First-principles data

We ran HSE06 + one-dimensional multiphonon theory on S on O's site in monoclinic HfO2 (P21/c) (on the O site with 3 Hf neighbours at a mean 2.08 Å, net spin 0 μB at charge +2 and 1 μB at charge +1) (remark: it has rearranged away from the named sites; one charge is never the lowest (negative U); the host also self-traps holes; such values missed their lab check badly, and real capture can be far faster) and found that its σ_p (direct multiphonon, 300 K, q = +1) is 1e-17 cm², its σ_p (direct multiphonon, 150 K, q = +1) is 1.5e-18 cm², its σ_p (direct multiphonon, 450 K, q = +1) is 2.3e-17 cm², its hole trapping coefficient at 300 K via direct multiphonon emission, trap charge state +1 prior to capture is 6.8e-11 cm³/s and its activation energy of the hole capture cross section near 300 K for charge state +1 is 0.06 eV.